We ran DFT (r2SCAN) on In3Pd4Y [#123] and found that its 5p orbital population per In atom (occupied states) is 2.1 and its occupied In 5p band center relative to the Fermi level is -3.34 eV.

When GeInN2Zr4 [#187] is calculated with DFT (r2SCAN), the R at λ = 450 nm is 53 %, the R at λ = 550 nm is 53 %, the R at λ = 633 nm is 54 % and the R at λ = 650 nm is 54 %.

We ran r2SCAN+rVV10 on Cs2AgGdBr6 [Fm-3m] and found that its magnetization M is 0.70 μ_B/atom.

When AlCaNiSi2 [#119] is calculated with DFT (r2SCAN), the C11 is 178 GPa, the C12 is 51.6 GPa, the C13 is 60.3 GPa, the C33 is 223 GPa, the C44 is 74.7 GPa and the C66 is 49.4 GPa.

We ran r2SCAN shifted to the HSE06 gap on Ag2FeSnS4 [I-42m] and found that its real part of the refractive index at 589 nm with the electric field perpendicular to c is 3.21 and its refractive index n_c at 589 nm is 2.89.

We ran DFT (r2SCAN) on AgCu2MnS4 [I-42m] and found that its modulus of the sulfur nuclear quadrupole coupling e²Qq/h is 2.47 MHz and its highest ν_NQR(S) is 1.25 MHz.

We ran r2SCAN+rVV10 on Sb(CH3)(N3)2 [#2] and found that its shortest C–H distance is 1.09 Å, its nearest-neighbour N–N distance is 1.14 Å and its shortest Sb–C distance is 2.14 Å.

We ran DFT (r2SCAN) on arsenopyrite-type AsFeTe and found that its electron DOS effective mass is 3.9 m_0, its effective density of states for electrons at T = 300 K is 2e+20 cm⁻³, its energy difference between the first and second conduction bands is 0.00 eV, its hole effective mass is 2.6 m_0, its hole DOS mass m_dh is 3.3 m_0 and its effective density of states at the valence band edge at 300 K is 1.5e+20 cm⁻³.

We ran DFT (r2SCAN) on Ag2Ga3Mg [#26] and found that its Ag 4d partial density of states at the Fermi level per eV per Ag atom is 0.058, its Ga 4s partial density of states at the Fermi level per eV per Ga atom is 0.14 and its Ga 4p partial density of states at the Fermi level per eV per Ga atom is 0.32.

When CTe5Zr4 [#12] is calculated with r2SCAN+rVV10, the DOS at the Fermi level (SOC included) is 0.54 per eV per atom.

When NaIF4 [I4/mcm] is calculated with DFT (r2SCAN), the energy separation ΔE to the next valence band is 0.00 eV.

We ran DFT (r2SCAN) on the 119Sn Mössbauer spectrum of Cu2SnY2 [#65] and found that its Sn Mössbauer isomer shift with respect to CaSnO3 or SnO2 is 1.81 mm/s, its quadrupole splitting (QS) at the Sn site is -1.29 mm/s, its EFG tensor eigenvalue V_zz for Sn is 15.3 ×10²¹ V/m² and its (V_xx − V_yy)/V_zz at the Sn site is 0.33.

When Na3H5Se4O16 [P-1] is calculated with DFT (r2SCAN), the electron effective mass m_e* at 25° to [111] is 0.60 m_0, the electron effective mass at 14° from the a axis is 0.67 m_0 and the electron effective mass m_e* at 7° to [01−1] is 0.70 m_0.

We ran r2SCAN shifted to the HSE06 gap on KNd(SO4)2 [P21/c] and found that its static index of refraction (electronic only) is 1.65, its electronic part of the relative permittivity (ε_el) is 2.71, its index of refraction n for 589 nm light is 1.66, its static electronic birefringence is 0.045, its Δn(589 nm) is 0.048 and its Abbe coefficient is 72.

We ran r2SCAN+rVV10 on HfPu3Rb4S8 [#166] and found that its Pu 6d partial density of states at the Fermi level per eV per Pu atom is 0.32, its Pu 5f partial density of states at the Fermi level per eV per Pu atom is 2.12, its Hf 5d partial density of states at the Fermi level per eV per Hf atom is 0.48 and its S 3p partial density of states at the Fermi level per eV per S atom is 0.036.

We ran r2SCAN+rVV10 on AlPSe [#11] and found that its B/G is 1.77, its longitudinal sound velocity is 3.56 km/s, its transverse sound velocity is 2.02 km/s, its average sound velocity is 2.25 km/s, its Debye temperature θ_D is 229 K and its theoretical minimum κ_L is 0.49 W/m·K.

When BaAl2TiO6 [C2/c] is calculated with DFT (r2SCAN), the formation energy per atom is -3.25 eV/atom.

We ran DFT (r2SCAN) on Sc7Rh2S2 [Imm2] and found that its bare Drude plasma energy is 1.51 eV, its minimum unscreened plasma energy over polarizations is 1.04 eV, its lowest bulk plasmon energy is 10.72 eV, its −Re(ε)/Im(ε) at a wavelength of 633 nm is 0.08, its fraction of incident sunlight absorbed by an opaque specimen is 49 % and its luminous transmittance T_lum for a 10 nm thin film is 40 %.

We ran r2SCAN+U+rVV10 shifted to the HSE06 gap on PaTiCl6 [C2/m] and found that its static index of refraction (electronic only) is 1.90, its electronic part of the relative permittivity (ε_el) is 3.60, its index of refraction n for 589 nm light is 1.99, its static electronic birefringence is 0.180, its Δn(589 nm) is 0.294 and its direct optical absorption onset E_onset at 1 μm⁻¹ is 2.78 eV.

We ran DFT (r2SCAN) on AlTi4Zn3 [#47] and found that its density of states at the Fermi level is 0.46 per eV per atom.

When PtTeY2 [#166] is calculated with r2SCAN+rVV10, the hyperbolic bandwidth is 0.00 eV and the mean imaginary part of the interband dielectric function from 800 to 2500 nm is 20.

We ran DFT (r2SCAN) on NaO5SbTi [#15] and found that its energy separation ΔE to the next valence band is 0.28 eV.

When B2CoIr5Mg2 [#127] is calculated with DFT (r2SCAN) (remark: metallic, and in good metals electrons carry most of the heat), the B/G is 2.29, the longitudinal sound velocity is 5.14 km/s, the transverse sound velocity is 2.70 km/s, the average sound velocity is 3.02 km/s, the Debye temperature θ_D is 385 K and the theoretical minimum κ_L is 1.1 W/m·K.

When NpSnBr6 [P-31c] is calculated with r2SCAN+U, the modulus of the Np atomic spin moment with SO coupling is 2.86 μ_B and the total spin mag. moment incl. SO coupling is 2.88 μB per formula unit.

When InLa2N3 [#15] is calculated with hybrid DFT (HSE06), the theoretical bandgap energy is 2.61 eV.

We ran hybrid DFT (HSE06) on NiSe5Zn4 [#1] and found that its theoretical min. direct gap is 2.02 eV.

When Co5CrGa4 [#123] is calculated with DFT (r2SCAN), the R at λ = 450 nm is 48 %, the R at λ = 550 nm is 48 %, the R at λ = 633 nm is 47 % and the R at λ = 650 nm is 48 %.

We ran r2SCAN shifted to the HSE06 gap on HfK2N4U [#10] and found that its static index of refraction (electronic only) is 2.47, its electronic part of the relative permittivity (ε_el) is 6.09, its index of refraction n for 589 nm light is 2.66, its static electronic birefringence is 0.537, its Δn(589 nm) is 0.698 and its direct optical absorption onset E_onset at 1 μm⁻¹ is 2.73 eV.

We ran DFT (r2SCAN) on L21 GaIr2Mn and found that its Ir 5d partial density of states at the Fermi level per eV per Ir atom is 0.58, its Mn 3d partial density of states at the Fermi level per eV per Mn atom is 0.35, its Ga 4s partial density of states at the Fermi level per eV per Ga atom is 0.015 and its Ga 4p partial density of states at the Fermi level per eV per Ga atom is 0.098.

When SiTe5Y6 [#12] is calculated with r2SCAN+rVV10, the DOS at the Fermi level (SOC included) is 0.48 per eV per atom.

When PbMgMn2F8 [Cmmm] is calculated with r2SCAN+U, the shortest Mg–F distance is 1.98 Å, the shortest Mn–F distance is 2.08 Å and the shortest Pb–F distance is 2.36 Å.

We ran r2SCAN+U on FeH5NO10P3 [#15] and found that its formation energy per atom is -1.80 eV/atom.